{"compound": "Fe5Pt2Pd2Ni", "space_group": "P4mm", "method": "HSE12", "net magnetic moment μ [μB per atom]": 1.86}
{"compound": "U2Ir2Tl", "space_group": "P4/mbm", "method": "HSE06", "net magnetic moment μ [μB per atom]": 0.84}
{"compound": "(110)-oriented Hf2ZrCo3 surface", "space_group": "P4/mmm", "system": "4.4-Å-thick slab", "method": "HSE12s", "net magnetic moment μ [μB per atom]": 0.20}
{"compound": "Al2CoCu2", "space_group": "Fmmm", "method": "TM", "net magnetic moment μ [μB per atom]": 0.11}
{"compound": "UAsTe", "space_group": "P4/nmm", "system": "(100) surface, 4.1 Å film", "method": "PBEsol+SOC", "remark": "doubtful", "net magnetic moment μ [μB per atom]": 0.20}
{"compound": "NiPtO3", "space_group": "R-3", "method": "PBEsol", "remark": "not the ground state", "net magnetic moment μ [μB per atom]": 0.40}
{"compound": "(10-10)-oriented MnCoGe surface", "space_group": "P63/mmc", "system": "3.5-Å-thick slab", "method": "r2SCAN", "net magnetic moment μ [μB per atom]": 1.77}
{"compound": "RuNi2Cu", "space_group": "R3m", "method": "BLYP", "remark": "doubtful", "net magnetic moment μ [μB per atom]": 0.18}
{"compound": "(11-20)-oriented BaIrPtO6 surface", "space_group": "P312", "system": "10.6-Å-thick slab", "method": "PBEsol", "net magnetic moment μ [μB per atom]": 0.10}
{"compound": "(110)-oriented Hf2CrRh surface", "space_group": "P4/mmm", "system": "9.0-Å-thick slab", "method": "HSE06", "net magnetic moment μ [μB per atom]": 0.63}
{"compound": "(010)-oriented Fe2Nb2O7 surface", "space_group": "C2/m", "system": "8.1-Å-thick slab", "method": "PBEsol", "net magnetic moment μ [μB per atom]": 0.73}
{"compound": "(101)-oriented CsCo2S2 surface", "space_group": "I4/mmm", "system": "7.1-Å-thick slab", "method": "r2SCAN", "net magnetic moment μ [μB per atom]": 1.00}